DFT results

TaMo [Pm-3m], on the lattice of WMo by revPBE => DOS within ~0.2 eV of E<sub>F</sub> 0.559 states/eV per atom, average Fermi velocity 8.369 10⁵ m/s, ħω_p (directional average) 8.336 eV, ⟨ρλ⟩ (orientational average) 6.531 10⁻¹⁶ Ω m²
B1 BaTe, under uniaxial strain of +0.75% in the [110] direction by WC => directional harmonic mean hole mass ⟨1/m<sub>h</sub>*⟩⁻¹ 0.370 mₑ
O3-NaCoO<sub>2</sub> [R-3m, no. 166], (0001) biaxial strain, ε<sub>∥</sub> = +1%, ε<sub>⊥</sub> = 0 by r2SCAN meta-GGA => mean nearest-neighbour distance 2.039 angstrom, shortest bond length from O to its first coordination sphere 1.946 angstrom, longest O–neighbour distance in the first coordination sphere 1.946 angstrom
hexagonal HfMo<sub>3</sub>N<sub>4</sub> [P-6m2, no. 187] by r2SCAN meta-GGA => enthalpy of formation -0.6 eV atom⁻¹
LiF [Fm-3m], +1% biaxial strain in the (111) plane by DFT (PBE) => ΔE vs. the undeformed cell 0.932 meV per atom, average in-plane normal stress (+ tensile, − compressive) 1.720 GPa
CuAu-ordered GaAlAs2 [P-4m2], +1.6% uniaxial strain along [001] by DFT (PBEsol) => cell length a 3.991 angstrom, cell length c 5.750 angstrom, ρ 4.470 g/cm^3, mean nearest-neighbour distance 2.459 angstrom, shortest bond length from As to its first coordination sphere 2.459 angstrom, longest As–neighbour distance in the first coordination sphere 2.460 angstrom
breithauptite (NiSb) by AM05 => stiffness matrix element C13 92.78 GPa, stiffness matrix element C33 194.1 GPa, stiffness matrix element C44 74.93 GPa, ν<sub>VRH</sub> 0.310, longitudinal wave speed c<sub>L</sub> in a polycrystal 4.792 km/s, v<sub>t</sub> (polycrystal) 2.513 km/s
LaH3 [Fm-3m] by DFT (PBE) => enthalpy of formation -0.6 eV atom⁻¹
cubic WRuSi [F-43m, no. 216] by DFT (PBEsol) => bulk modulus B 242 GPa
cubic Rb<sub>2</sub>Se, +1.2% equibiaxial strain in (001) by r2SCAN meta-GGA => m<sub>e</sub>* 0.33 mₑ
cubic BeZn<sub>3</sub>Se<sub>4</sub> [P-43m, no. 215] by PBEsol+D3(BJ) (remark: doubtful: it includes the strain energy of another functional's geometry) => mixing energy relative to ZnSe and BeSe in the F-43m structure 5.292 meV per atom
tetragonal BeZnS<sub>2</sub> [P-4m2, no. 115], under uniaxial strain of +0.5% in the [100] direction by DFT (PBEsol) => calculated E<sub>g</sub> (direct) 3.028 eV
rhombohedral BaTiO<sub>3</sub>, (0001) biaxial strain, ε<sub>∥</sub> = +1.5%, ε<sub>⊥</sub> = 0 by r2SCAN meta-GGA => ΔE vs. the undeformed cell 5.251 meV per atom, average in-plane normal stress (+ tensile, − compressive) 4.611 GPa
tetragonal SrAl<sub>4</sub> [I4/mmm, no. 139] by DFT (PBE) => volume per atom 22 A^3/atom
tetragonal YGaN<sub>2</sub> [P-4m2, no. 115], -1% equibiaxial strain in (001) by DFT-LDA => m<sub>e</sub>* 0.23 mₑ
oldhamite (CaS), under 3 GPa by DFT (PBE) => m<sub>e</sub>* 0.41 mₑ